Formula, System, Theory, Remark, +1/-1 trap level above the Si₀.₇₅Ge₀.₂₅ valence band edge [eV]
H interstitial at the SiO₂/Si₀.₇₅Ge₀.₂₅(110) interface (Si₀.₇₅Ge₀.₂₅ strained to Si), "5.2 Å inside a-SiO₂ from interface 2, coordinated by 1 O (q = +1) or 1 Si (q = -1)", TASK, one site in one model; its depth differs with its charge; the same calculation in HSE06 missed its lab check, 0.68